Simulation summary

At the r2SCAN level, Cu2RhMg (P4/mmm) shows a CIELAB lightness L* of 81, a colour parameter a* of -2, a CIE b* of 4 and a chroma in the CIE L*a*b* colour space of 4. According to r2SCAN, Ga5Co10Mn4Ti (R-3m) has a titanium 3d occupation number per atom of 2.9, a band center ε_3d − E_F of occupied Ti states of -2.48 eV, a manganese 3d occupation number per atom of 5.7, a band center ε_3d − E_F of occupied Mn states of -2.30 eV, a cobalt 3d occupation number per atom of 7.9 and a band center ε_3d − E_F of occupied Co states of -1.80 eV. At the r2SCAN level, AgPtAsO6 (P-31c) shows a largest sphere-integrated spin magnetic moment of 0.43 μB, an average spin splitting within 1 eV below the valence band maximum of 0.027 eV, an average spin splitting in the lowest 1 eV of unoccupied states of 0.021 eV, a highest degree of spin polarisation of an electric current of 0.0 % and an energy of the most stable non-altermagnetic spin configuration with respect to the most stable altermagnetic one of 13 meV per magnetic atom. According to r2SCAN, MgAg6Zn6 (Immm) has an ε_2 at 3 eV excluding the intraband (Drude) term of 7.4 and an ε_2 at 5 eV excluding the intraband (Drude) term of 3.1. According to r2SCAN, Nb2VRu (P4/mmm) has a ħω_p of 5.41 eV, a root-mean-square Fermi velocity of 5.67 ×10⁵ m/s, a product of resistivity and mean free path of 10.2 ×10⁻¹⁶ Ω m², a minimum plasma energy ħω_p of 5.14 eV, a maximum plasma energy ħω_p of 5.54 eV and a resistivity–mean free path product along the best axis of 9.76 ×10⁻¹⁶ Ω m². According to r2SCAN, Al3AuFe2 (P4/mmm) has a (ρλ)_max (worst transport axis) of 48.9 ×10⁻¹⁶ Ω m². At the r2SCAN + spin-orbit coupling level, RbAg3CdC6N6 (P312) shows a SOC-induced valence-band spin splitting of 0.00 meV and a spin splitting Δ_CB of 0.00 meV. According to r2SCAN, MnGe (P213) (remark: metallic, and in good metals electrons carry most of the heat) has a Pugh's ratio B/G of 1.36, a P-wave velocity V_P of 4.57 km s⁻¹, a v_t of 2.78 km s⁻¹, an average speed of sound of 3.07 km s⁻¹, a θ_Debye of 377 K and a minimum lattice thermal conductivity κ_min of 0.96 W/m-K. At the r2SCAN level, RuZr2Si2 (C2/m) shows a CIELAB lightness L* of 75, a colour parameter a* of 1, a CIE b* of 1 and a chroma in the CIE L*a*b* colour space of 1. According to r2SCAN+rVV10 shifted to the HSE06 gap, KMgIrCl6 (P-31c) has a RI (long-wavelength limit) of 1.79, a high-frequency relative permittivity of 3.19, an index of refraction at 589 nm of 1.82, a long-wavelength birefringence of 0.029, a Δn at 589 nm of 0.035 and a ν_d of 30. At the r2SCAN level, Au3La2Sb (Fmmm) shows an ε_2 at 0.5 eV excluding the intraband (Drude) term of 46, an ε_2 at 0.75 eV excluding the intraband (Drude) term of 28, an ε_2 at 1 eV excluding the intraband (Drude) term of 20, an ε_2 at 1.25 eV excluding the intraband (Drude) term of 16, an ε_2 at 1.5 eV excluding the intraband (Drude) term of 24 and an ε_2 at 2 eV excluding the intraband (Drude) term of 17. According to r2SCAN, VCrGeC (P-3m1) has an E_form of -0.3 eV/atom. According to r2SCAN, Ce2C3 (I-43d) has a Ce-5d N(E_F) per eV per Ce atom of 0.35, a Ce-4f N(E_F) per eV per Ce atom of 1.03 and a C-2p N(E_F) per eV per C atom of 0.21. According to r2SCAN, BiMg2Sc (P4/mmm) has a rigidity modulus of 19.1 GPa, a Young's modulus (Y) of 50.8 GPa, a Poisson's coefficient ν of 0.33, a mass density of 5.39 g/cc, a bulk modulus of 47.3 GPa and an elastic anisotropy index Aᵁ of 0.57. At the r2SCAN level, Sc2IrPdIn4 (Amm2) shows a volume per atom of 20 A^3/atom. According to HSE06, PtGaSb (F-43m) has a calculated band-gap energy (incl. SOC) of 0.00 eV. According to r2SCAN+U, Mn2Sr3O8 (R-3m) has an n-type DOS effective mass of 9.0 m₀, an effective conduction band density of states (300 K) of 6.8e+20 cm⁻³, a gap to the next-higher conduction band in the same spin channel of 0.00 eV, a m_h of 8.8 m₀, a hole DOS effective mass of 10 m₀ and a valence band effective density of states N_v at 300 K of 8.3e+20 cm⁻³. According to r2SCAN, W2SiP (P4mm) has a ratio of absorption cross-section to particle volume for a small sphere suspended in water at wavelengths of 400 to 700 nm of 9.1 μm²/μm³ and a ratio of absorption cross-section to particle volume for a small sphere suspended in water at wavelengths of 700 to 1350 nm of 7.0 μm²/μm³. At the r2SCAN level, PdIrCa6Sr2 (Fm-3m) (remark: metallic, and in good metals electrons carry most of the heat) shows a Pugh's ratio B/G of 1.79, a P-wave velocity V_P of 3.89 km s⁻¹, a v_t of 2.20 km s⁻¹, an average speed of sound of 2.45 km s⁻¹, a θ_Debye of 219 K and a minimum lattice thermal conductivity κ_min of 0.42 W/m-K. At the r2SCAN shifted to the HSE06 gap level, BaSF (C2/m) shows a direct absorption onset at α = 1 μm⁻¹ of 3.80 eV, a calculated absorption threshold measured from the band-gap energy of 0.15 eV, a direct absorption onset at α = 10 μm⁻¹ of 5.68 eV, an α at 589 nm (direct transitions only) of 0.00 per μm and an ideal PCE at 0.5 μm absorber thickness (direct transitions only) of 0.3 %. According to r2SCAN, AgPd2Ba5 (I4/mcm) has a volume per atom of 38 A^3/atom. At the r2SCAN+U level, V2CoRb2O7 (P-42_1m) shows a mean atoms-in-molecules (AIM) basin volume for Rb of 26.1 Å³, a mean atoms-in-molecules (AIM) basin volume for Co of 12.1 Å³, a mean atoms-in-molecules (AIM) basin volume for V of 7.8 Å³ and a mean atoms-in-molecules (AIM) basin volume for O of 18.2 Å³. According to r2SCAN, In2Au2Ba (I4/mmm) has a CIELAB lightness L* of 84, a colour parameter a* of -2, a CIE b* of 14 and a chroma in the CIE L*a*b* colour space of 14. According to r2SCAN+U, Ni4BaO8 (R-3m) has a valence-band hole effective mass within the ab plane of 2.8 m₀ and a hole effective mass along the c axis of 22 m₀.